Calculated properties

Q: What does r2SCAN+rVV10 give for CdBe2Se3 (space group Cmc21)?
A: The shear modulus is 36 GPa and the tensile modulus is 92 GPa.

Task: estimate the r²SCAN result for Ba₄Zr₃TiO₁₂ (barium zirconium titanium oxide) (space group P4/mmm).
Answer: calculated electronic band gap 2.24 eV